Simulation summary

Within detailed balance with unit sticking on optB88-vdW//rev-vdW-DF2, Al(dmap)(CH3)2 adsorbed on Al/Ni-terminated NiAl(110) (dmap: 1-dimethylamino-2-propoxide) (remark: the same calculation in rev-vdW-DF2 missed its lab check on binding energies) is found to have a log10 of the desorption rate constant in s⁻¹ (200 °C) of 2.4, a log10 of the desorption rate constant in s⁻¹ (300 °C) of 5.1 and a log10 of the desorption rate constant in s⁻¹ (400 °C) of 7.0.
MoOCl4 on tetragonal MoSi2(112) with Si termination was studied in detailed balance with unit sticking on RPBE//rev-vdW-DF2 (remark: the same calculation in rev-vdW-DF2 missed its lab check on binding energies; the surface itself rearranges), where its log10 of the desorption rate constant in s⁻¹ (200 °C) equals 1.5, its log10 of the desorption rate constant in s⁻¹ (300 °C) equals 4.2 and its log10 of the desorption rate constant in s⁻¹ (400 °C) equals 6.0.
Ir(CH2CHCH2)3* on Si-terminated IrSi(011) (setting with b < a < c) was studied in detailed balance with unit sticking on optB88-vdW//rev-vdW-DF2 (remark: the same calculation in rev-vdW-DF2 missed its lab check on binding energies), where its log10 of the desorption rate constant in s⁻¹ (200 °C) equals -5.9, its log10 of the desorption rate constant in s⁻¹ (300 °C) equals -1.6 and its log10 of the desorption rate constant in s⁻¹ (400 °C) equals 1.3.
Within detailed balance with unit sticking on rev-vdW-DF2, Ru(cymene)(tmm) adsorbed on Ru(0001) (cymene: p-cymene, tmm: trimethylenemethane) (remark: this method missed its lab check on binding energies) is found to have a log10 of the desorption rate constant in s⁻¹ (200 °C) of -1.1, a log10 of the desorption rate constant in s⁻¹ (300 °C) of 2.3 and a log10 of the desorption rate constant in s⁻¹ (400 °C) of 4.6.